An H atom (neighbours Zn at 1.61 Å (which has 3 O), Zn at 2.12 Å (5 O), In at 2.26 Å (5 O); nearest O at 2.52 and 2.61 Å) at an O vacancy with one H 2.1 Å away (charge -1; as H on metal; the missing O was bonded to 2 Ga and 1 Zn; the metals nearest to the vacant site are Ga at 1.6 Å, Zn at 1.9 Å, Ga at 1.9 Å, Ga at 2.7 Å and Zn at 3.4 Å) in amorphous InGaZnO_x (In/Ga/Zn molar ratio 2/1/1) was studied in r²SCAN (remark: such values missed their lab check, which had only other elements; a learned potential made the glass; it may ionize in a larger cell; metals trap two of the electrons, and in HSE06 such forms are almost never as stable as charge +1), where its quadrupole coupling C_Q of ²H equals 0.046 MHz and its field-gradient asymmetry η equals 0.43.
An H atom (neighbours Zn at 1.85 Å (which has 5 O), Ga at 1.97 Å (4 O), In at 2.08 Å (5 O); nearest O at 2.44 and 2.48 Å) at interstitial H (charge -1; as H on metal; nearest metals Zn at 1.9 Å, Ga at 2.0 Å, In at 2.1 Å, In at 3.1 Å and In at 3.1 Å) in amorphous In-Ga-Zn oxide (In:Ga:Zn = 10:1:1) was studied in HSE06 on r2SCAN geometries (remark: such values missed their lab check, which had only other elements; a learned potential made the glass; usually not the lowest form at this charge; the sign means little, as η is near 1), where its quadrupole coupling C_Q of ²H equals -0.022 MHz and its field-gradient asymmetry η equals 0.92.
An H atom (neighbours Ga at 1.62 Å (which has 3 O), In at 2.11 Å (5 O), In at 2.44 Å (5 O); nearest O at 2.58 and 2.73 Å) at an O vacancy holding one H (charge +1; as H on metal; the missing O was bonded to 2 In and 1 Ga; nearest metals Ga at 1.7 Å, In at 2.1 Å, In at 2.3 Å, Ga at 3.4 Å and Ga at 3.5 Å) in amorphous indium-gallium oxide (1:2 In:Ga) was studied in r²SCAN (remark: such values missed their lab check, which had only other elements; a learned potential made the glass), where its quadrupole coupling C_Q of ²H equals 0.076 MHz and its field-gradient asymmetry η equals 0.30.
An H atom (of a hydroxyl; nearest O at 0.983 and 1.86 Å; its O has Ga at 1.88 Å (which has 4 O), In at 2.17 Å (5 O)) at an O vacancy holding two H (charge +2; as one H on metal and a hydroxyl; the missing O was bonded to 1 In and 2 Ga; nearest metals Ga at 1.9 Å, In at 1.9 Å, Ga at 3.1 Å, Ga at 3.2 Å and Ga at 3.6 Å) in amorphous InGaZnO_x (In/Ga/Zn molar ratio 2/3/1) was studied in HSE06 on r2SCAN geometries (remark: such values missed their lab check, which had only other elements; a learned potential made the glass; includes a lasting rearrangement of the glass), where its quadrupole coupling C_Q of ²H equals 0.240 MHz and its field-gradient asymmetry η equals 0.12.
Within HSE06 on r2SCAN geometries, an H atom (neighbours Ga at 1.66 Å (which has 3 O), Ga at 1.77 Å (3 O); nearest O at 2.55 and 2.65 Å) at an O vacancy holding one H (charge +1; as H on metal; the missing O was bonded to 3 Ga and 1 Zn; nearest metals Ga at 1.7 Å, Ga at 2.1 Å, Ga at 2.3 Å, Zn at 2.8 Å and Ga at 3.5 Å) in amorphous gallium-zinc oxide (5:1 Ga:Zn) (remark: such values missed their lab check, which had only other elements; a learned potential made the glass) is found to have a quadrupole coupling C_Q of ²H of 0.073 MHz and a field-gradient asymmetry η of 0.33.
An H atom (neighbours Zn at 1.74 Å (which has 4 O), Zn at 1.76 Å (4 O); nearest O at 2.64 and 2.65 Å) at an O vacancy with one H 2.3 Å away (charge -1; as H on metal; the missing O was bonded to 2 Ga and 1 Zn; the metals nearest to the vacant site are Ga at 1.6 Å, Ga at 1.8 Å, Zn at 2.5 Å, Zn at 2.9 Å and Zn at 3.3 Å) in amorphous gallium-zinc oxide (1:5 Ga:Zn) was studied in HSE06 on r2SCAN geometries (remark: such values missed their lab check, which had only other elements; a learned potential made the glass; metals trap two of the electrons, and in HSE06 such forms are almost never as stable as charge +1), where its quadrupole coupling C_Q of ²H equals 0.065 MHz and its field-gradient asymmetry η equals 0.08.
Within r²SCAN, an H atom (neighbours In at 1.87 Å (which has 5 O), In at 1.99 Å (5 O); nearest O at 2.45 and 2.68 Å) at an O vacancy holding two H (charge 0; as two H on metals; the missing O was bonded to 4 In; nearest metals In at 1.9 Å, In at 2.1 Å, In at 2.4 Å, In at 2.6 Å and In at 3.4 Å) in amorphous indium-zinc oxide (2:1 In:Zn) (remark: such values missed their lab check, which had only other elements; a learned potential made the glass) is found to have a quadrupole coupling C_Q of ²H of 0.057 MHz and a field-gradient asymmetry η of 0.15.
Within r²SCAN, an H atom (neighbours Zn at 1.66 Å (which has 3 O), Zn at 1.69 Å (4 O); nearest O at 2.54 and 2.79 Å) at interstitial H (charge -1; as H on metal; nearest metals Zn at 1.7 Å, Zn at 1.7 Å, Zn at 2.6 Å, Zn at 2.7 Å and Zn at 3.0 Å) in amorphous InGaZnO_x (In/Ga/Zn molar ratio 2/1/3) (remark: such values missed their lab check, which had only other elements; a learned potential made the glass; usually not the lowest form at this charge; includes a lasting rearrangement of the glass) is found to have a quadrupole coupling C_Q of ²H of 0.057 MHz and a field-gradient asymmetry η of 0.59.
Within r²SCAN, an H atom (neighbours Ga at 1.61 Å (which has 3 O), Zn at 2.08 Å (4 O); nearest O at 2.59 and 2.67 Å) at an O vacancy holding one H (charge +1; as H on metal; the missing O was bonded to 2 Ga and 2 Zn; nearest metals Zn at 1.8 Å, Ga at 1.9 Å, Ga at 2.4 Å, Zn at 2.4 Å and Ga at 3.5 Å) in amorphous In-Ga-Zn oxide (In:Ga:Zn = 1:3:6) (remark: such values missed their lab check, which had only other elements; a learned potential made the glass) is found to have a quadrupole coupling C_Q of ²H of 0.066 MHz and a field-gradient asymmetry η of 0.16.
An H atom (neighbours Zn at 1.66 Å (which has 3 O), Zn at 1.67 Å (3 O); nearest O at 2.73 and 2.73 Å) at an O vacancy holding two H (charge 0; as two H on metals; the missing O was bonded to 4 Zn; nearest metals Zn at 1.9 Å, Zn at 1.9 Å, Zn at 2.3 Å, Zn at 2.4 Å and Zn at 3.1 Å) in amorphous indium-zinc oxide (1:5 In:Zn) was studied in LAK on r2SCAN geometries (remark: such values missed their lab check, which had only other elements; a learned potential made the glass), where its quadrupole coupling C_Q of ²H equals 0.050 MHz and its field-gradient asymmetry η equals 0.87.
An H atom (neighbours In at 1.86 Å (which has 5 O), In at 2.36 Å (5 O); nearest O at 2.73 and 2.75 Å) at an O vacancy holding one H (charge +1; as H on metal; the missing O was bonded to 3 In and 1 Ga; nearest metals In at 2.0 Å, In at 2.4 Å, Ga at 2.5 Å, In at 2.6 Å and In at 2.8 Å) in amorphous In-Ga oxide (In:Ga = 3:1) was studied in LAK on r2SCAN geometries (remark: such values missed their lab check, which had only other elements; a learned potential made the glass; includes a lasting rearrangement of the glass), where its quadrupole coupling C_Q of ²H equals 0.036 MHz and its field-gradient asymmetry η equals 0.18.
Within r²SCAN, an H atom (neighbours Zn at 1.61 Å (which has 3 O), Zn at 2.04 Å (4 O), In at 2.31 Å (5 O); nearest O at 2.66 and 2.80 Å) at an O vacancy holding one H (charge +1; as H on metal; the missing O was bonded to 1 In and 3 Zn; nearest metals Zn at 1.7 Å, Zn at 2.2 Å, In at 2.2 Å, Zn at 2.5 Å and Zn at 3.2 Å) in amorphous In-Zn oxide (In:Zn = 1:3) (remark: such values missed their lab check, which had only other elements; a learned potential made the glass) is found to have a quadrupole coupling C_Q of ²H of 0.059 MHz and a field-gradient asymmetry η of 0.25.
Within HSE06 on r2SCAN geometries, an H atom (of a hydroxyl; nearest O at 0.966 and 2.24 Å; its O has Ga at 2.00 Å (which has 5 O), In at 2.38 Å (6 O)) at interstitial H (charge -1; as a hydroxyl; nearest metals Ga at 2.4 Å, Ga at 2.7 Å, Ga at 2.7 Å, In at 2.7 Å and In at 2.8 Å) in amorphous In-Ga-Zn oxide (In:Ga:Zn = 1:3:2) (remark: such values missed their lab check, which had only other elements; a learned potential made the glass; metals trap two of the electrons, and in HSE06 such forms are almost never as stable as charge +1) is found to have a quadrupole coupling C_Q of ²H of 0.300 MHz and a field-gradient asymmetry η of 0.03.
An H atom (of a hydroxyl; nearest O at 0.996 and 1.68 Å; its O has Zn at 2.00 Å (which has 4 O), Zn at 2.06 Å (4 O), Ga at 2.12 Å (3 O)) at interstitial H (charge -1; as a hydroxyl; nearest metals Zn at 2.5 Å, Ga at 2.5 Å, Zn at 2.6 Å, Ga at 2.7 Å and Zn at 2.8 Å) in amorphous gallium-zinc oxide (1:2 Ga:Zn) was studied in r²SCAN (remark: such values missed their lab check, which had only other elements; a learned potential made the glass; it may ionize in a larger cell; metals trap two of the electrons, and in HSE06 such forms are almost never as stable as charge +1), where its quadrupole coupling C_Q of ²H equals 0.204 MHz and its field-gradient asymmetry η equals 0.04.
Within r²SCAN, an H atom (of a hydroxyl; nearest O at 0.979 and 2.00 Å; its O has Ga at 1.82 Å (which has 4 O), Ga at 2.04 Å (4 O)) at interstitial H (charge -1; as a hydroxyl; nearest metals Ga at 2.4 Å, Ga at 2.6 Å, Ga at 3.0 Å, Ga at 3.4 Å and Ga at 3.4 Å) in amorphous Ga2O3 (remark: such values missed their lab check, which had only other elements; a learned potential made the glass; metals trap two of the electrons; includes a lasting rearrangement of the glass) is found to have a quadrupole coupling C_Q of ²H of 0.254 MHz and a field-gradient asymmetry η of 0.07.
An H atom (of a hydroxyl; nearest O at 0.966 and 2.50 Å; its O has Ga at 1.87 Å (which has 4 O), Zn at 2.00 Å (4 O)) at interstitial H (charge +1; as a hydroxyl; nearest metals Ga at 2.4 Å, Zn at 2.6 Å, Ga at 3.2 Å, Zn at 3.4 Å and Zn at 3.6 Å) in amorphous gallium-zinc oxide (1:1 Ga:Zn) was studied in LAK on r2SCAN geometries (remark: such values missed their lab check, which had only other elements; a learned potential made the glass; includes a lasting rearrangement of the glass), where its quadrupole coupling C_Q of ²H equals 0.302 MHz and its field-gradient asymmetry η equals 0.06.